First-principles data

1. AuNaC2N2 (space group R-3): DFT (PBEsol) cell volume per atom 17.1 Å³/atom
2. Sn4S5Se3 (space group Cm), -1.5% axial strain in the [010] direction: PBE+D3(BJ) cell volume per atom 23.5 Å³/atom
3. Sr2HfPbO6 (strontium hafnium lead oxide) (space group Fm-3m), P = 1.5 GPa: MACE-MPA-0 (machine-learned potential) cell volume per atom 14.7 Å³/atom
4. Ga2Al2As3Bi (space group Pm), (001) in-plane biaxial strain of +3%: PET-OMat-S (machine-learned potential) cell volume per atom 27.3 Å³/atom